crystal  space group  case  method  remark  principal ¹⁴N hyperfine value (smallest in size) [MHz]  principal ¹⁴N hyperfine value (middle in size) [MHz]  principal ¹⁴N hyperfine value (largest in size) [MHz]  core-polarization part of the isotropic ¹⁴N hyperfine coupling [MHz]
cubic boron nitride  -  complex formed by the B vacancy and a H interstitial defect, charge +1, spin 3/2, about C3v symmetry, nucleus: N with 3 B at 1.53 Å, with the most spin, mean of 3 alike  HSE06  a state with opposed spins is lower; not HSE06's ground state  -0.20  -0.23  36.8  -12.4
aluminium nitride  -  complex formed by substitutional Hf on the Al site and substitutional Zr on the Al site, charge 0, spin 1, about Cs symmetry, nucleus: N with 2 Al at 1.82 Å, 1 Hf at 2.10 Å and 1 Zr at 2.11 Å, 2.11 Å from the atom with the most spin  HSE06  the ground state is unsure  -0.60  -1.15  -4.28  -0.75
gallium mononitride  -  substitutional Ag on the Ga site, charge +1, spin 3/2, about C3v symmetry, nucleus: N with 3 Ga at 1.95 to 1.96 Å and 1 Ag at 2.14 Å, 2.14 Å from the atom with the most spin, mean of 4 alike  HSE06  -  0.62  0.86  23.1  -8.81
β-trisilicon tetranitride  P6$_3$/m  substitutional Re on the Si site, charge 0, spin 1/2, about Cs symmetry, nucleus: N with 2 Si at 1.69 to 1.71 Å and 1 Re at 1.92 Å, 1.92 Å from the atom with the most spin, mean of 2 alike  HSE06  -  -4.64  -5.03  10.3  -4.14